Computed values

| Crystal | Symmetry | Case | Theory | Remark | Result |
|---|---|---|---|---|---|
| product complex of the gas-phase reaction Al(CH3CH(CH3)O)(CH3)2 + SiF(OSiH3)3 → Al(CH3CH(CH3)O)(CH3)F + Si(CH3)(OSiH3)3 | - | singlet; second reactant: a molecular model of a fluoride; surface modeled: silica | r2SCAN-D4//ωB97X-D3(BJ) | not checked against measurements | ΔH(298 K) relative to separated reactants -156.7 kJ mol⁻¹ |
| hydroxylated monoclinic HfO2(-111), with 2.3 terminal OH, 2.3 bridging OH and 2.3 H2O per nm² | - | Br atom (bonded to Hf of the surface; accepting 2 H bonds from O) of reacted HBr (split into Br (on Hf) and H (on O)), coverage 0.76 per nm² | r2SCAN ΔSCF on r2SCAN+rVV10 geometries | its lab check passed, but had no case like this; other products may be lower | E_B(Br 3d5/2) (adsorbate-free surface E_vac = 0, calibrated to one experimental line) 73.30 eV |
| an O vacancy with added 2 H near the interface of Si4O5N2 on Si(001) | - | 4.7 Å into the amorphous Si4O5N2 from interface 1 | HSE | one site in one model; the defect moves or rebonds away from this site; its rebonding leaves an atom further out short of a bond; its depth differs with its charge; not checked against measurements | binding energy (positive if bound) relative to 2 separate atoms of interstitial H 4.3 Å into the amorphous Si4O5N2 (Fermi level at the VBM of Si) 3.49 eV |
| reaction Rh(hfac)(CO)2* → Rh(CO)2* + hfac* on Rh(211) precovered with 11.2 B per nm² | - | 1.78 nm² cell, hfac: hexafluoroacetylacetonate | RPBE//rev-vdW-DF2 | the surface itself rearranges; DFT didn't follow the whole path; it binds differently on the clean surface; the clean surface's value is doubtful | difference in gas-referenced transition-state energy between the covered and clean surfaces (covered − clean) 0.81 eV |
| amorphous In-Ga oxide (In:Ga = 3:1) | - | O atom (of a hydroxyl; neighbours Ga at 1.95 Å (which has 3 O), In at 2.16 Å (5 O); H at 1.015 Å; 1.02 Å from the defect) at interstitial H (charge -1; as a hydroxyl; nearest metals Ga at 2.3 Å, In at 2.4 Å, Ga at 2.6 Å, In at 2.6 Å and In at 3.4 Å) | LAK on r2SCAN geometries | such values missed their lab check; a learned potential made the glass; it may ionize in a larger cell; metals trap two of the electrons, and in HSE06 such forms are almost never as stable as charge +1 | ¹⁷O quadrupolar coupling constant C_Q 4.79 MHz; quadrupolar asymmetry 0.59 |
| Ruddlesden-Popper Sr5Ti4O13 with 1 Ca for Sr in 2 formula units | - | stress-free, space group P1, the ideal Ruddlesden-Popper cell's axes a ≤ b, single domain at 0 K and fixed strain | GGA-PBEsol | the same calculation in r2SCAN+rVV10 missed its lab check; the cell is polar, so this may be a frozen ferroelectric's response | large-signal permittivity along a over ±1 MV/cm 186; dielectric polarisation induced along a by a 1 MV cm⁻¹ field in the lower-permittivity sense 14.54 μC/cm²; ESD at 1 MV/cm along a (stiffer bias polarity) 4.87 J/cm³; ΔP_a at E = 1 MV/cm (softer polarity) 18.23 μC/cm²; energy stored per unit volume at 1 MV/cm along a, in the more easily polarised sense 5.38 J/cm³ |
| hydrogen-passivated Si(100)-2×1 surface with one hydrogen atom on each dimer atom | - | etch step (*Si)2(*SiH)Si• + CH2F2(g) → (*Si)2(*SiH)SiF + CH2F(g) (the dangling bond taking F from CH2F2), 1.18 nm² slab model | r2SCAN+rVV10 | - | Si-F distance at the transition state (a bond that the reaction forms) 2.01 Å; fluorine–carbon separation in the transition state for the bond that breaks 1.69 Å; transition-state imaginary frequency ν‡ (lower limit) 720 cm^-1 |
| ferroelectric orthorhombic zirconium oxide | - | niobium substitutional on zirconium | G0W0 from r2SCAN + r2SCAN relaxation energies | less sure for a partly filled d or f shell; a charge may not be stable; an unsure finite-size correction; the carriers may be the host's own; the host's gap may be too narrow; not converged with the cell's size; not checked against measurements | transition level ε(5-/4-) measured from the VBM 5.34 eV |
| amorphous In-Zn oxide (In:Zn = 2:1) | - | Zn atom (bonded to 3 O; to 4 O without the defect; 1.82 Å from the defect) at an O vacancy (charge 0; the missing O was bonded to 3 In and 1 Zn; nearest metals In at 1.6 Å, Zn at 1.8 Å, In at 2.0 Å, In at 2.9 Å and In at 3.7 Å) | HSE06 on r2SCAN geometries | such values missed their lab check; a learned potential made the glass; includes a lasting rearrangement of the glass | electric quadrupole interaction constant C_Q(⁶⁷Zn) 30.3 MHz |
| the gas-phase ligand exchange Ir(acac)(cod) + AlCl3 → Ir(cod)Cl + Al(acac)Cl2 | - | acac: acetylacetonate, cod: 1,5-cyclooctadiene | transition-state theory with Eckart tunneling on PW6B95-D3(BJ)//ωB97X-D3(BJ) | not checked against measurements; a lower saddle may exist; overstated, as the saddle lies below the reactants | decadic logarithm of the reaction rate constant in cm³ per molecule per second at 100 °C in the high-pressure limit -12.7; decadic logarithm of the reaction rate constant in cm³ per molecule per second at 200 °C in the high-pressure limit -13.3; decadic logarithm of the reaction rate constant in cm³ per molecule per second at 300 °C in the high-pressure limit -13.7; decadic logarithm of the reaction rate constant in cm³ per molecule per second at 400 °C in the high-pressure limit -13.9 |
| (111)-oriented TiN with one NH on every N site of the next growth layer | - | surface N atom (bonded to 2 H and 3 Ti; donating 2 H bonds to O; 0.1 Å above the adsorbate-free surface's top heavy atom) beside reacted MeSO3H (split into CH3O3S (with no bond to the surface) and H (on N)), θ = 1.08 nm⁻² | RPBE ΔSCF on r2SCAN+rVV10 geometries | its lab check passed, but had no case like this; an idealized termination; other products may be lower | BE(N 1s) relative to the Fermi edge with single-line experimental calibration 397.59 eV; binding energy offset of the nitrogen 1s photoemission peak from the substrate's own peak 0.37 eV |
| ordered Mg₀.₇₅Cd₀.₂₅Te | P4̄3m, #215 | lithium substitutional on magnesium, ordered alloy, under the most favorable growth conditions for the defect, Δμ_Li = -1.72 eV and Δμ_Mg = -1.96 eV relative to the elemental phases | r2SCAN+rVV10 with HSE06 band edges | not checked against measurements | formation energy E_f of the defect with charge +1 for a Fermi level at the top of the valence band 1.01 eV; formation energy E_f of the defect with charge -1 for a Fermi level at the top of the valence band 1.65 eV; E_form (E_F at midgap) 0.28 eV |
| Si₂H₆* on Si-terminated TaSi₂(101̄2) precovered with 11.8 Si*/nm² | - | lateral cell area: 1.53 nm² | rev-vdW-DF2 | this method missed its lab check on clean surfaces; an adsorbate has partly split; it may split as it lands; it binds differently on the clean surface | shift in adsorption energy vs. the clean surface (positive if weaker) 0.93 eV |
| freestanding (100)-oriented cubic fluorite CeO₂ (Fm-3m) film 6 cation layers thick | - | 29 Å² surface cell, 1 HF added to each of the top and bottom faces | one-shot HSE06 on r2SCAN+rVV10 orbitals and geometries | not checked against measurements; sensitive to the arrangement of H; one-shot gaps come out too wide in this compound; the k-mesh can miss a band edge | χ (mean of both faces) 3.68 eV; computed bandgap energy (counting any surface states) 4.4 eV |
| Mg-substituted m-phase HfO₂ (P21/c) with a Mg cation fraction of 6.25% and a compensating O-vacancy fraction of 3.12% | - | film constrained in plane to the (111) net of the polar phase, biaxially strained by -2%, own lowest-energy orientation, alloy modeled by one Hf₃₀Mg₂O₆₂ SQS | HSE06 on r2SCAN+rVV10 geometries | not checked against measurements; the monoclinic phase is strongly distorted | computed bandgap energy (counting any defect levels) 5.6 eV |
| hexagonal La2O3 | P-3m1 | F on O's site next to Zr on La's site, charge +1, spin 1/2, on the O site with 6 La at a mean 2.73 Å, about C1 symmetry, nucleus: O with 1 Zr at 2.14 Å and 3 La at 2.31 to 2.37 Å, 2.14 Å from the atom with the most spin | r2SCAN on HSE06 geometries | the sign means little, as η is near 1 | ¹⁷O nuclear quadrupole coupling e²Qq/h 1.06 MHz |
| parallel bilayer of CdI2-type ZnBr2 on HfSe2 sliding from AbC AbC to AbC BcA stacking | - | bottom-up stacking notation, uppercase anions, strained into a commensurate 1×1 cell | LDA | not checked against measurements | lattice constant 3.666 Å; change in electrostatic potential difference across the slab (vacuum above minus vacuum below) -72.8 mV; switchable out-of-plane polarization P_2D (half the absolute change in dipole per area) 0.322 pC/m; sliding energy barrier from AbC AbC stacking 20.58 meV per unit cell; areal sliding energy barrier out of AbC AbC stacking 1.769 meV Å⁻²; sliding barrier out of AbC BcA stacking 5.63 meV per unit cell |
| NbSi2 | P6222 | interstitial H, most stable site, H next to 2 Si and 2 Nb, H taken from H2 gas | PBEsol on rescaled r2SCAN geometries | not checked against measurements | solution energy E_sol excluding zero-point energy 0.58 eV; ΔE_sol (with r2SCAN ZPE correction) 0.65 eV |
| amorphous In-Zn oxide (In:Zn = 5:1) | - | O atom (of a hydroxyl; neighbours Zn at 1.98 Å (which has 4 O), Zn at 2.12 Å (5 O), In at 2.21 Å (6 O); H at 1.026 Å; 1.03 Å from the defect) at interstitial H (charge +1; as a hydroxyl; nearest metals Zn at 2.5 Å, Zn at 2.5 Å, In at 2.7 Å, In at 2.7 Å and In at 2.8 Å) | r2SCAN with half a core hole | such values missed their lab check; a learned potential made the glass | O K-edge XAS onset shift vs. the same atom in the defect-free structure 2.25 eV; O K-edge NEXAFS centroid shift referenced to the same atom without the defect 1.85 eV |
| diffusion of ruthenium along a Σ7 (321)[1̄11] symmetrical tilt grain boundary in face-centered cubic iridium | - | - | RPBE | the same calculation in r2SCAN missed its lab check | migration energy of the Ru–vacancy pair on Ir sites along [1̄11] 1.36 eV; migration energy of the Ru–vacancy pair on Ir sites along [14̄5] 1.39 eV |
| wurtzite gallium mononitride | P6₃mc, #186 | fluorine substitutional on nitrogen paired with a beryllium substitutional on gallium, lowest formation energy configuration for each q | DD-r2SCAN | not checked against measurements | relaxation volume for q = +1, E_F at the VBM -1.4 Å³; relaxation volume of the defect with charge +1, electron chemical potential at the CBM 4.6 Å³; dE_f/dε_∥ ((001) biaxial strain, tension positive, charge state +1, E_F = E_VBM) -32 meV/%; lowest slope of formation energy vs. tensile strain among defect orientations, uniaxial stress along [100], charge +1, Fermi level at the valence band maximum -30 meV/%; maximum strain derivative of the defect formation energy over orientations, uniaxial tension along [100], charge state +1, Fermi level at the VBM 27 meV/% |
| zincblende indium monoarsenide | - | hydrogen substitutional on arsenic, q = 0, H displaced into an interstitial–vacancy-like geometry, n_def = 1 × 10²⁰ cm⁻³ | PBEsol (partly with r2SCAN force constants) + T-matrix and Boltzmann transport | the same calculation in r2SCAN missed its lab check; from a small supercell, whose images affect the defect strongly; the host's gap nearly or wholly closes in this functional; rough, as a distortion around the defect is nearly unstable | defect contribution to the mean phonon scattering rate at 0.5 THz 0.56 ns⁻¹; defect contribution to the mean phonon scattering rate at 1 THz 55 ns⁻¹; defect contribution to the mean phonon scattering rate at 1.5 THz 70 ns⁻¹; defect contribution to the mean phonon scattering rate at 2 THz 63 ns⁻¹ |
| melt-quenched amorphous InGaZnO₄ (quench rate 3 K/ps) | - | O atom (bonded to 2 In and 1 Ga; to 2 In, 1 Ga and 1 Zn without the defect; 3.45 Å from the defect) at interstitial H (charge +1; as a hydroxyl; nearest metals Zn at 2.3 Å, Zn at 2.4 Å, Zn at 2.5 Å, Ga at 2.6 Å and In at 2.9 Å) | r²SCAN | such values missed their lab check; a learned potential made the glass; includes a lasting rearrangement of the glass | ¹⁷O quadrupolar coupling constant C_Q -4.64 MHz; quadrupolar asymmetry 0.58 |
| 4H-SiC | P63mc | C on Si's site next to F on C's site, 4H polytype, charge +2, Cs symmetry, local vibrational mode: the highest of 3, mostly of atoms other than the defect's C and F, in a phonon gap | PBEsol at r2SCAN's lattice | its lab check passed, but had no case like this | harmonic wavenumber 706 cm^-1 |